Calculated properties

orthorhombic MoNb₂Al₉ [Fmmm, #69] | r²SCAN | electron-phonon coupling constant λ: 0.538 | electron mean free path (EMFP) at 300 K: 4.115 nm
trigonal InAl₃N₂As₂ [P3m1, #156], (112̄0) in-plane biaxial strain of +1% | GGA-PBEsol (remark: doubtful) | electron-phonon coupling constant λ: 0.166 | electron mean free path (EMFP) at 300 K: 20.34 nm
Al4N2PSb [Pm], +0.5% uniaxial strain along [001] | r²SCAN (remark: doubtful) | electron-phonon coupling constant λ: 1.187 | electron mean free path (EMFP) at 300 K: 9.230 nm
trigonal CoNiCuAl₃ [P3m1, #156], (112̄0) in-plane biaxial strain of -0.8% | r²SCAN | electron-phonon coupling constant λ: 0.199 | electron mean free path (EMFP) at 300 K: 20.41 nm